Computed values

Mn$_2$IrCo (C2/m), +3% biaxial strain in the (001) plane, other dimensions held / PET-OMat-S (machine-learned potential) (remark: not the ground state) / energy relative to the unstrained cell: 12.57 meV/atom / mean in-plane stress, positive in tension: 6.436 GPa